{"formula": "tungsten disilicide (WSi2)", "sg": "I4/mmm", "case": "randomly placed W atoms on Si sites, 18% of Si sites, equivalent to 12.2 per 100 total lattice sites", "xc": "PBEsol", "remark": "a cell changed shape, which a film might not allow", "minimum W–W nearest-neighbor distance [Å]": 2.47, "shortest W–Si distance [Å]": 2.43, "minimum Si–Si nearest-neighbor distance [Å]": 2.39}
{"formula": "Sn(NMe2)4 adsorbed on amorphous Si3N4 with 4.3 NH2 and 4.3 NH per nm²", "case": "molecularly adsorbed at 0.86 per nm²", "xc": "r2SCAN+rVV10", "remark": "not checked against measurements; partly dissociated, with a bond stretched by over 18%; one small patch, and a learned potential made the glass; the surface is metastable, as it has a lower form; a bond of the surface opens", "adsorption energy (negative if bound) [eV]": -1.69}
{"formula": "In2O3 in the amorphous phase", "case": "In atom (bonded to 5 O; 2.82 Å from the defect) at interstitial H (charge -1; as a hydroxyl; nearest metals In at 2.5 Å, In at 2.5 Å, In at 2.6 Å, In at 2.8 Å and In at 2.8 Å)", "xc": "LAK on r2SCAN geometries", "remark": "such values missed their lab check, which had only other elements; a learned potential made the glass; it may ionize in a larger cell; metals trap two of the electrons, and in HSE06 such forms are almost never as stable as charge +1; includes a lasting rearrangement of the glass", "QCC C_Q for In-115 [MHz]": 123}
{"formula": "Au/1H-MoTe2 monolayer with one upper-face Te monovacancy (one Au atom, no substrate)", "case": "as adsorbed, incident from above", "xc": "r2SCAN+rVV10", "QTAIM charge of Au [e]": -0.44, "Hirshfeld atomic spin moment, Au [μ_B]": 0.09, "N↑ − N↓ [μ_B]": 1, "nearest-neighbour Au–Mo distance [Å]": 2.71}
{"formula": "O vacancy in the vicinity of the a-In2O3/a-HfO2 interface", "case": "0.0 Å into the a-HfO2 from interface 1", "xc": "r²SCAN", "remark": "one site in one model; shallow levels aren't counted; a lower structure may be missing", "stable charge state q for any E_F in the a-In2O3 gap [e]": 2}
{"formula": "RhSi", "sg": "Pnma", "case": "(102) surface, outer planes as cut: Rh/Rh/Si/Rh at depths of 0.0/0.5/1.1/1.4 Å, axes: 5.6 × 3.1 × 6.4 Å", "xc": "r2SCAN+rVV10//rev-vdW-DF2", "remark": "not checked against measurements", "workfunction [eV]": 4.34}
{"formula": "first transition state in the aqueous cleavage of the Si-N bond of Si(NH2)2F-NHSiH3 (a cluster model of silicon nitride) by H3PO4 with H3O⁺", "case": "3 further explicit waters, etchant at 1 mol/L, its parts already together, associative path; at this point: Si-O forms", "xc": "B3LYP-D4/C-PCM", "Si-N bond distance (bond to the leaving group) [Å]": 1.688, "imaginary-mode frequency ν_i (magnitude) [cm-1]": 89, "forming Si–O bond distance [Å]": 2.899, "∠(incoming group···central atom–leaving group) [degrees]": 73}
{"formula": "methyl-functionalized amorphous SiO2 (model of SiOCH) with 2.8 Si-CH3/nm² and 1.4 OH/nm²", "case": "TaCl5 adsorbed, 1.45 nm² supercell", "xc": "transition-state theory on ωB97M-V//r2SCAN+rVV10", "remark": "not checked against measurements; one patch of a glass that a learned potential made; the slab may have a lower form", "Arrhenius E_des for intact molecular desorption at 250 °C [eV]": 0.95, "base-10 logarithm of the rate constant for desorption of the intact molecule in s⁻¹ at 150 °C": 6.2, "base-10 logarithm of the rate constant for desorption of the intact molecule in s⁻¹ at 250 °C": 8.4, "base-10 logarithm of the rate constant for desorption of the intact molecule in s⁻¹ at 350 °C": 9.9, "base-10 logarithm of the rate constant for desorption of the intact molecule in s⁻¹ at 450 °C": 10.9}
{"formula": "isolated slab with 8 metal-atom layers built from bulk ferroelectric Pca21 HfO2 in the (011) orientation", "case": "c is the polar axis, O adatoms bound as peroxide, 3 per 37 Å² on each surface", "xc": "r2SCAN+rVV10", "remark": "not checked against measurements", "average net cation charge from Bader analysis in cation layer 7, counted from the face with positive bound charge [e]": 2.66, "average net cation charge from Bader analysis in cation layer 8, counted from the face with positive bound charge [e]": 2.60}
{"formula": "hydroxylated α-Al2O3 (0001) facet with bridge-bonded OH at a surface concentration of 15.3/nm²", "case": "C atom (in C8H10O2Ru; bonded to O and Ru; one of 2 alike) of the adsorbed product of the step Ru(dmbd)(CO)3 → Ru(dmbd)(CO)2* + CO (dmbd = 2,3-dimethylbutadiene), θ = 0.73 nm⁻²", "xc": "r2SCAN+rVV10", "remark": "the product may have lower forms", "d_C-O [Å]": 1.16, "d_C-Ru [Å]": 1.88, "height z (z = 0 at the top heavy atom of the adsorbate-free surface) [Å]": 2.7}
{"formula": "breakdown of Al(CH3)3F already adsorbed on molybdenum (111) into Al(CH3)2F* and CH3*", "xc": "r2SCAN+rVV10//rev-vdW-DF2", "remark": "the same calculation in rev-vdW-DF2 missed its lab check; no saddle, as the path falls straight to the products", "activation energy along the proposed path, from the adsorbed reactant [eV]": 0.11}
{"formula": "BuPO3H2 adsorbed on Ru(0001), with a full layer of H in fcc hollows", "case": "coverage 0.63 per nm², intact", "xc": "r2SCAN+rVV10", "shortest interfacial O-Ru bond, adsorbate O to substrate Ru [Å]": 2.77, "largest change in P–O bond distance upon adsorption [Å]": -0.014}
{"formula": "4H-silicon carbide", "case": "iridium at an interstitial site (Ir_i), spin state with total moment 1 μB for defect charge 0 and 0 μB for defect charge -1", "xc": "r²SCAN", "remark": "such values missed their lab check", "Franck–Condon relaxation energy in charge state 0 after a vertical transition from charge state -1 [eV]": 0.45, "mean number of phonons emitted (Huang–Rhys factor) on relaxing in charge state 0 from the charge -1 geometry": 14, "ħω_eff, charge state q = 0, along the 0/-1 configuration coordinate [meV]": 27, "Franck–Condon relaxation energy in charge state -1 after a vertical transition from charge state 0 [eV]": 0.49, "mean number of phonons emitted (Huang–Rhys factor) on relaxing in charge state -1 from the charge 0 geometry": 15, "ħω_eff, charge state q = -1, along the 0/-1 configuration coordinate [meV]": 27}
{"formula": "InGaZnO4 in the amorphous phase", "case": "O atom (bonded to 4 Zn; 2.00 Å from the defect) at interstitial H (charge +1; as a hydroxyl; nearest metals Zn at 2.3 Å, In at 2.5 Å, Zn at 2.6 Å, Ga at 2.6 Å and Zn at 2.8 Å)", "xc": "r²SCAN", "remark": "such values missed their lab check; a learned potential made the glass; the sign means little, as η is near 1", "¹⁷O quadrupole coupling constant (C_Q) [MHz]": -2.53, "quadrupolar asymmetry": 0.98}
{"formula": "silicon-I", "case": "bismuth–gallium defect pair (Bi_Si–Ga_Si), charge 0, atom: Ga with 3 Si at 2.36 Å and 1 Bi at 2.67 Å, part of the defect", "xc": "r2SCAN ΔSCF", "remark": "such values missed their lab check, which had only other elements; one k-point can split like atoms by about 0.3 eV", "Ga 2p BE shift referenced to the gallium-on-silicon defect with charge -1 [eV]": 0.67, "initial-state Ga 2p binding-energy shift with respect to the Ga_Si defect with charge -1 [eV]": 0.66, "core-hole screening contribution to the Ga 2p binding-energy shift with respect to substitutional Ga_Si with charge -1 [eV]": 0.01}
{"formula": "bulk MgCl2", "sg": "R-3m", "case": "etch reaction MgCl2(s) + NH3(g) → MgCl2(NH3)(g)", "xc": "RPBE//r2SCAN+rVV10", "remark": "only r2SCAN+rVV10 has a lab check's verdict", "overall reaction energy per atom removed [eV]": 0.48}
{"formula": "O/fcc Ir(111) (ordered, one O atom per 1×1 cell)", "case": "1×1 lateral periodicity", "xc": "PBEsol + Boltzmann transport", "remark": "the same calculation in r2SCAN missed its lab check; the layer's order was imposed; the layer has no moiré or disorder to scatter from", "1 - p (0 for a specular surface)": 0.516, "slope of film resistivity versus inverse thickness per surface, thick-film limit [μΩ cm nm]": 3.03}
{"formula": "L12 ZrRh3", "sg": "Pm-3m", "case": "(111) top surface, current along [10-1], single crystal with fully diffuse surfaces", "xc": "r2SCAN + a Boltzmann size-effect model", "remark": "not checked against measurements; its bulk resistivity comes from a calculation that missed its lab check", "electrical resistivity at T = 295 K for a square cross-section interconnect line with 5 nm width [μΩ cm]": 27.5, "electrical resistivity at T = 295 K for a square cross-section interconnect line with 10 nm width [μΩ cm]": 19.6, "electrical resistivity at T = 295 K for a square cross-section interconnect line with 20 nm width [μΩ cm]": 15.5}
{"formula": "O vacancy in the vicinity of the a-InGaZnO4/a-Al2O3 interface", "case": "site in the amorphous Al2O3 film, 1.2 Å off interface 1, bonds to 2 aluminum and 1 gallium", "xc": "TASK", "remark": "one site in one model; shallow levels aren't counted; includes a wider rearrangement of the stack; a lower structure may be missing", "most stable defect charge state with the Fermi energy at the amorphous InGaZnO4 valence-band edge [e]": 2, "defect charge state with the Fermi level at the conduction band edge of amorphous InGaZnO4 [e]": 0.00}
{"formula": "one He atom on free-standing monolayer h-BN with a ten-atom hole (two fused rings) whose 8 rim atoms each carry one H", "case": "the relaxed defect's two sides differ, and one is called the upper", "xc": "RPBE-D3(0) on r2SCAN+rVV10 geometries", "remark": "r2SCAN+rVV10 missed its lab check on the few such cases measured; partly strain, at r2SCAN+rVV10's lattice constant", "barrier to pass through the sheet from its physisorption well on the upper side [eV]": 0.007}
{"formula": "substitutional Mo on one Si site 0.4 Å below the Si-terminated TaSi2(10-12) surface", "xc": "r2SCAN+rVV10 on rescaled rev-vdW-DF2 geometries", "remark": "the same calculation in rev-vdW-DF2 missed its lab check on pure metals", "E_sub (Mo replacing Si, solid Mo and Si as references) [eV]": 2.31, "segregation energy relative to the equivalent site 4.2 Å below the surface (negative if this site is favored) [eV]": 0.08}
{"formula": "m-ZrO2 (space group P21/c) with uncompensated oxygen vacancies at 1.56% of oxygen sites", "case": "sharing the in-plane lattice of the polar phase's (001) film at +2% biaxial strain, in the orientation where its own energy is lowest, Zr32O63 computational cell", "xc": "PBEsol", "remark": "not checked against measurements", "calculated E_gap (counting any defect levels) [eV]": 1.21}
{"formula": "polar orthorhombic HfO2 with Ce substituting for 6.25% of the cations", "case": "(001) film, -1% epitaxial strain, one Hf30Ce2O64 SQS supercell", "xc": "r2SCAN+rVV10", "remark": "not checked against measurements", "unit-cell dimension a [Å]": 5.199, "b-axis length [Å]": 4.996, "c lattice parameter [Å]": 5.107}
{"formula": "a-InGaZnO (In:Ga:Zn = 1:1:4)", "case": "Zn atom (neighbours O at 1.96, 1.98, 1.99 and 2.01 Å; nearest metal Zn at 2.89 Å; 2.5 Å from the defect) at interstitial H (charge +1; as a hydroxyl; nearest metals Zn at 2.3 Å, Zn at 2.5 Å, Zn at 2.5 Å, In at 2.6 Å and Ga at 2.7 Å)", "xc": "r2SCAN ΔSCF", "remark": "not checked against measurements; a learned potential made the glass; without the cell's charged background, about 0.2 eV higher per unit of positive charge", "core-electron binding energy shift ΔCEBE of Zn 2p from the Zn mean in the defect-free film [eV]": 0.37}